r2SCAN meta-GGA gives an O atom (bonded to 2 In and 2 Ga at 1.88 to 2.21 Å) in amorphous oxide of In and Ga in the atomic ratio 2:1 (sample 3, generated by quenching, no defect introduced) (remark: such values missed their lab check; a learned potential made the glass) a quadrupole coupling C_Q of ¹⁷O of -2.46 MHz and a field-gradient asymmetry η of 0.35.
r2SCAN meta-GGA gives an O atom (bonded to 3 Ga; 2.90 Å from the defect) at an O vacancy (charge +2; the missing O was bonded to 1 In and 2 Ga; nearest metals Ga at 2.5 Å, In at 2.7 Å, In at 3.4 Å, Ga at 3.6 Å and Ga at 3.7 Å) in amorphous oxide of In and Ga in the atomic ratio 1:5 (remark: such values missed their lab check; a learned potential made the glass; includes a lasting rearrangement of the glass) a quadrupole coupling C_Q of ¹⁷O of 4.45 MHz and a field-gradient asymmetry η of 0.40.
HSE06 on r²SCAN geometries gives an O atom (bonded to 2 Ga and 1 Zn; 2.31 Å from the defect) at an O vacancy holding two H (charge 0; as two H on metals; the missing O was bonded to 3 Ga; nearest metals Ga at 1.7 Å, Ga at 1.9 Å, Ga at 2.0 Å, Ga at 3.2 Å and Zn at 3.2 Å) in amorphous Ga-Zn oxide (Ga:Zn = 5:1) (remark: such values missed their lab check; a learned potential made the glass; includes a lasting rearrangement of the glass) a quadrupole coupling C_Q of ¹⁷O of 6.47 MHz.
HSE06 on r²SCAN geometries predicts that an O atom (bonded to 2 Ga and 1 Zn at 1.88 to 2.03 Å) in non-crystalline In–Ga–Zn oxide with [In]:[Ga]:[Zn] = 1:2:1 (sample 5, generated by quenching, no defect introduced) (remark: such values missed their lab check; a learned potential made the glass) has a quadrupole coupling C_Q of ¹⁷O of 4.01 MHz.
r2SCAN meta-GGA predicts that an O atom (bonded to 2 In and 1 Ga at 1.83 to 2.16 Å) in amorphous oxide of In and Ga in the atomic ratio 1:1 (sample 7, generated by quenching, no defect introduced) (remark: such values missed their lab check; a learned potential made the glass) has a quadrupole coupling C_Q of ¹⁷O of 6.15 MHz and a field-gradient asymmetry η of 0.27.
HSE06 on r²SCAN geometries predicts that an O atom (bonded to 2 Ga and 2 Zn; 2.81 Å from the defect) at an O vacancy with one H 5.5 Å away (charge +1; as H on metal; the missing O was bonded to 1 In and 2 Ga; the metals nearest to the vacant site are Ga at 1.8 Å, Ga at 2.1 Å, In at 2.3 Å, Ga at 2.8 Å and Ga at 3.3 Å) in amorphous In-Ga-Zn oxide (In:Ga:Zn = 2:3:1) (remark: such values missed their lab check; a learned potential made the glass) has a quadrupole coupling C_Q of ¹⁷O of 2.79 MHz.
LAK on r²SCAN geometries gives an O atom (bonded to 1 In and 3 Zn; 2.93 Å from the defect) at an O vacancy holding one H (charge +1; as H on metal; the missing O was bonded to 2 In and 2 Zn; nearest metals Zn at 2.0 Å, In at 2.2 Å, Zn at 2.3 Å, In at 2.4 Å and In at 2.8 Å) in amorphous oxide of In and Zn in the atomic ratio 1:5 (remark: such values missed their lab check; a learned potential made the glass) a quadrupole coupling C_Q of ¹⁷O of -1.90 MHz.
LAK on r²SCAN geometries predicts that an O atom (bonded to 1 Ga and 2 Zn; 3.44 Å from the defect) at an O vacancy holding one H (charge -1; as H on metal; the missing O was bonded to 3 Ga; nearest metals Ga at 1.6 Å, Ga at 1.7 Å, Ga at 2.2 Å, Zn at 3.3 Å and Ga at 3.5 Å) in amorphous oxide of Ga and Zn in the atomic ratio 2:1 (remark: such values missed their lab check; a learned potential made the glass; metals trap two of the electrons) has a quadrupole coupling C_Q of ¹⁷O of 5.21 MHz.
r2SCAN meta-GGA predicts that an O atom (bonded to 4 In; 3.36 Å from the defect) at interstitial H (charge -1; as a hydroxyl; nearest metals In at 2.5 Å, In at 2.5 Å, In at 2.6 Å, In at 2.9 Å and In at 2.9 Å) in amorphous oxide of In and Zn in the atomic ratio 5:1 (remark: such values missed their lab check; a learned potential made the glass; the structure isn't a minimum in HSE06; it may ionize in a larger cell; metals trap two of the electrons, and in HSE06 such forms are almost never as stable as charge +1; includes a lasting rearrangement of the glass) has a quadrupole coupling C_Q of ¹⁷O of 2.63 MHz and a field-gradient asymmetry η of 0.53.
HSE06 on r²SCAN geometries predicts that an O atom (bonded to 3 In and 1 Ga; 2.78 Å from the defect) at interstitial H (charge -1; as H on metal; nearest metals In at 1.9 Å, In at 2.2 Å, In at 2.7 Å, In at 2.8 Å and Ga at 2.9 Å) in non-crystalline In–Ga–Zn oxide with [In]:[Ga]:[Zn] = 3:2:1 (remark: such values missed their lab check; a learned potential made the glass; usually not the lowest form at this charge) has a quadrupole coupling C_Q of ¹⁷O of -3.24 MHz.
HSE06 on r²SCAN geometries gives an O atom (bonded to 4 In; 2.66 Å from the defect) at an O vacancy holding one H (charge -1; as H on metal; the missing O was bonded to 1 In, 1 Ga and 1 Zn; nearest metals Zn at 1.7 Å, Ga at 1.7 Å, In at 2.3 Å, In at 2.8 Å and Zn at 3.2 Å) in non-crystalline In–Ga–Zn oxide with [In]:[Ga]:[Zn] = 2:1:3 (remark: such values missed their lab check; a learned potential made the glass; it may ionize in a larger cell; metals trap two of the electrons, and in HSE06 such forms are almost never as stable as charge +1) a quadrupole coupling C_Q of ¹⁷O of -2.65 MHz.
r2SCAN meta-GGA gives an O atom (bonded to 1 In and 2 Ga at 1.88 to 2.08 Å) in non-crystalline In–Ga–Zn oxide with [In]:[Ga]:[Zn] = 1:4:1 (sample 7, generated by quenching, no defect introduced) (remark: such values missed their lab check; a learned potential made the glass) a quadrupole coupling C_Q of ¹⁷O of 4.62 MHz and a field-gradient asymmetry η of 0.42.
HSE06 on r²SCAN geometries gives an O atom (bonded to 2 Ga and 1 Zn at 1.81 to 1.95 Å) in amorphous oxide of Ga and Zn in the atomic ratio 1:1 (sample 3, generated by quenching, no defect introduced) (remark: such values missed their lab check; a learned potential made the glass) a quadrupole coupling C_Q of ¹⁷O of 6.26 MHz.
LAK on r²SCAN geometries gives an O atom (bonded to 2 In and 2 Zn; 3.26 Å from the defect) at interstitial H (charge +1; as a hydroxyl; nearest metals Zn at 2.3 Å, Zn at 2.4 Å, In at 2.7 Å, Zn at 2.9 Å and In at 2.9 Å) in amorphous oxide of In and Zn in the atomic ratio 2:1 (remark: such values missed their lab check; a learned potential made the glass) a quadrupole coupling C_Q of ¹⁷O of -1.51 MHz.
r2SCAN meta-GGA gives an O atom (bonded to 4 In; 3.25 Å from the defect) at an O vacancy holding one H (charge +1; as H on metal; the missing O was bonded to 4 In; nearest metals In at 2.1 Å, In at 2.2 Å, In at 2.6 Å, In at 2.6 Å and In at 3.7 Å) in non-crystalline In–Ga–Zn oxide with [In]:[Ga]:[Zn] = 3:1:1 (remark: such values missed their lab check; a learned potential made the glass) a quadrupole coupling C_Q of ¹⁷O of 1.88 MHz and a field-gradient asymmetry η of 0.81.
HSE06 on r²SCAN geometries predicts that an O atom (bonded to 2 In and 1 Zn at 1.93 to 2.19 Å) in non-crystalline In–Ga–Zn oxide with [In]:[Ga]:[Zn] = 2:1:2 (sample 5, generated by quenching, no defect introduced) (remark: such values missed their lab check; a learned potential made the glass) has a quadrupole coupling C_Q of ¹⁷O of 5.74 MHz.
HSE06 on r²SCAN geometries predicts that an O atom (bonded to 1 Ga and 3 Zn at 1.88 to 2.13 Å) in amorphous oxide of Ga and Zn in the atomic ratio 1:2 (sample 3, generated by quenching, no defect introduced) (remark: such values missed their lab check; a learned potential made the glass) has a quadrupole coupling C_Q of ¹⁷O of -3.17 MHz.
HSE06 on r²SCAN geometries predicts that an O atom (bonded to 4 Zn at 1.94 to 2.10 Å) in amorphous oxide of Ga and Zn in the atomic ratio 1:5 (sample 7, generated by quenching, no defect introduced) (remark: such values missed their lab check; a learned potential made the glass) has a quadrupole coupling C_Q of ¹⁷O of 1.76 MHz.
r2SCAN meta-GGA predicts that an O atom (neighbours In at 2.08 Å (which has 5 O), In at 2.15 Å (6 O), In at 2.16 Å (6 O); 2.51 Å from the defect) at interstitial H (charge -1; as H on metal; nearest metals In at 1.9 Å, Zn at 2.0 Å, In at 2.2 Å, In at 3.2 Å and In at 3.2 Å) in amorphous In-Zn oxide (In:Zn = 1:2) (remark: such values missed their lab check; a learned potential made the glass; usually not the lowest form at this charge) has a quadrupole coupling C_Q of ¹⁷O of 5.63 MHz and a field-gradient asymmetry η of 0.48.
r2SCAN meta-GGA gives an O atom (bonded to 3 Ga at 1.82 to 2.16 Å) in amorphous Ga₂O₃ (sample 5, generated by quenching, no defect introduced) (remark: such values missed their lab check; a learned potential made the glass) a quadrupole coupling C_Q of ¹⁷O of -4.90 MHz and a field-gradient asymmetry η of 0.77.
r2SCAN meta-GGA gives an O atom (bonded to 2 In, 1 Ga and 1 Zn; 3.12 Å from the defect) at an O vacancy (charge +2; the missing O was bonded to 3 In and 1 Ga; nearest metals Ga at 2.3 Å, In at 2.6 Å, In at 2.6 Å, In at 2.6 Å and Zn at 2.7 Å) in non-crystalline In–Ga–Zn oxide with [In]:[Ga]:[Zn] = 4:1:1 (remark: such values missed their lab check; a learned potential made the glass) a quadrupole coupling C_Q of ¹⁷O of -2.36 MHz and a field-gradient asymmetry η of 0.74.
r2SCAN meta-GGA predicts that an O atom (bonded to 4 In; to 3 In without the defect; 3.65 Å from the defect) at an O vacancy with one H 3.2 Å away (charge -1; as H on metal; the missing O was bonded to 4 In; the metals nearest to the vacant site are In at 1.8 Å, In at 1.8 Å, In at 2.4 Å, In at 3.8 Å and In at 3.8 Å) in amorphous oxide of In and Ga in the atomic ratio 3:1 (remark: such values missed their lab check; a learned potential made the glass; metals trap two of the electrons, and in HSE06 such forms are almost never as stable as charge +1) has a quadrupole coupling C_Q of ¹⁷O of -3.70 MHz and a field-gradient asymmetry η of 0.77.
LAK on r²SCAN geometries gives an O atom (bonded to 2 Ga and 2 Zn; 2.84 Å from the defect) at an O vacancy holding two H (charge 0; as two H on metals; the missing O was bonded to 2 Ga and 2 Zn; nearest metals Zn at 1.9 Å, Ga at 2.0 Å, Ga at 2.1 Å, Zn at 2.4 Å and Zn at 3.4 Å) in amorphous In-Ga-Zn oxide (In:Ga:Zn = 1:3:2) (remark: such values missed their lab check; a learned potential made the glass; the sign means little, as η is near 1) a quadrupole coupling C_Q of ¹⁷O of 2.20 MHz.
r2SCAN meta-GGA predicts that an O atom (bonded to 1 In and 2 Ga; 3.74 Å from the defect) at interstitial H (charge -1; as H on metal; nearest metals Ga at 1.7 Å, In at 1.9 Å, In at 2.4 Å, Ga at 2.9 Å and Ga at 3.4 Å) in amorphous oxide of In and Ga in the atomic ratio 1:2 (remark: such values missed their lab check; a learned potential made the glass; usually not the lowest form at this charge) has a quadrupole coupling C_Q of ¹⁷O of -4.78 MHz and a field-gradient asymmetry η of 0.67.